First-principles data

We ran DFT (PBE) on the (110) surface of SnZnIrRu [P4mm] (d_slab = 8.8 Å) and found that its calculated bandgap is 0.00 eV.
When the (11-20) surface of AlInZnO4 [R3m] (d_slab = 8.2 Å) is calculated with HSE03, the calculated bandgap is 2.91 eV.
When HfGeO4 (hafnium germanate) [P21/m] is calculated with r²SCANh, the calculated bandgap is 5.29 eV.
When Hg7SeSTe5 [Cm] is calculated with DFT (PBE), the calculated bandgap is 0.00 eV.